{"formula": "O/Ru(0001) at θ = 1/4 ML, hcp hollow sites, (2×2)", "case": "band of the antisymmetric C-H stretch of CH3 bonded to N (the lower in wavenumber of 2 such; 2 modes per cell) at the reacting site after the step SiMe3(NMe2) → SiMe3* + NMe2*, 1.0 nm² cell", "xc": "rev-vdW-DF2", "remark": "the product may have lower forms", "mean length of the stretching bonds [Å]": 1.106}
{"formula": "Cu (copper)", "sg": "Fm-3m, #225", "case": "ordered alloy formed by replacing 1 out of every 16 Cu atoms with S, neutral Cu15S cell of symmetry Im-3m, in tension along [110], other stresses relaxed", "xc": "r²SCAN", "transverse strain (perpendicular to the load and to [001], at 1% tensile strain) [%]": 0.2, "transverse strain (perpendicular to the load and to [001], at 2.5% tensile strain) [%]": 0.4, "transverse strain (perpendicular to the load and to [001], at 5% tensile strain) [%]": 0.9, "transverse strain (perpendicular to the load and to [001], at 6.2% tensile strain) [%]": 1.2, "transverse strain (perpendicular to the load and to [001], at 7.5% tensile strain) [%]": 1.6, "transverse strain (perpendicular to the load and to [001], at 8.8% tensile strain) [%]": 2.0}
{"formula": "monoclinic gallia", "case": "Ti on the Ga site neighboring Li on the Ga site (TiGa–LiGa), charge 0, spin 1/2, on the Ga site with 4 O at a mean 1.84 Å and the Ga site with 6 O at a mean 2.00 Å, about C1 symmetry, nucleus: O with 2 Ga at 1.89 to 2.01 Å and 1 Li at 1.95 Å, with the most spin", "xc": "r2SCAN on HSE06 geometries", "quadrupole coupling eQVzz/h of ¹⁷O [MHz]": -10.9, "net spin on the atom (in its Voronoi cell) [electrons]": 0.752}
{"formula": "initially clean Pd(111) after adsorption of 22.9 O atoms per nm²", "case": "0.79 nm² cell", "xc": "r2SCAN+rVV10", "remark": "a rebuilt layer, which a real surface needn't reach; its electronic state is in doubt; r2SCAN+rVV10's magnetism here may be an artefact", "mean Bader charge before the modification (surface Pd bonded to 1 O of the added atoms) [e]": 0.03, "mean Bader charge after the modification (surface Pd bonded to 1 O of the added atoms) [e]": 0.25, "mean length of the intact back bonds to Pd before the modification (surface Pd bonded to 1 O of the added atoms) [Å]": 2.749, "mean length of the intact back bonds to Pd after the modification (surface Pd bonded to 1 O of the added atoms) [Å]": 2.748}
{"formula": "diamond cubic elemental silicon", "case": "substitutional Ga neighboring substitutional B (GaSi–BSi), net spin 0 μB at charge 0 and 1 μB at charge -1", "xc": "HISS", "remark": "the spin is unsure", "mass-weighted displacement ΔQ between the charge states (0/-1) [amu^½ Å]": 4.21, "largest displacement of an atom between the charge states (0/-1) [Å]": 0.47}
{"formula": "Li lattice diffusion in face-centred cubic Rh", "xc": "RPBE", "remark": "the same calculation in r2SCAN missed its lab check", "energy of the substitutional Li above the most stable state of Li there [eV]": 0.00, "energy of the pair of substitutional Li and a vacancy on Rh sites above the most stable state of Li there [eV]": 1.68, "energy of the Li interstitial or interstitialcy above the most stable state of Li there [eV]": 3.04}
{"formula": "Bi3SbTe6", "sg": "R-3m, #166", "case": "Ta interstitial defect (Ta_i), an ordered alloy, in the growth that favours it most, with chemical potentials relative to the elements of -0.84 eV for Ta", "xc": "r2SCAN+rVV10 with HSE06 band edges", "remark": "a lower state may be missing; not checked against measurements", "formation energy with Fermi level at valence band top (charge +4) [eV]": 1.24, "formation energy with Fermi level at valence band top (charge +3) [eV]": 1.42, "formation energy with Fermi level at valence band top (charge +2) [eV]": 1.83, "formation energy with Fermi level at valence band top (charge +1) [eV]": 2.24, "formation energy with Fermi level in mid gap [eV]": 2.47}
{"formula": "inward migration of Cl at the ScSi(010) surface with Sc termination", "case": "axes c < a < b, 1.7 Cl atoms/nm², from its most stable site on the surface to that 2.15 to 4.3 Å deep", "xc": "rev-vdW-DF2", "remark": "not checked against measurements; the saddle leads to a state with a displaced host atom", "overall barrier (without zero-point energy) [eV]": 5.72, "zero-point correction to the barrier [eV]": 0, "rate prefactor (300 °C) [s⁻¹]": 1.1e+12}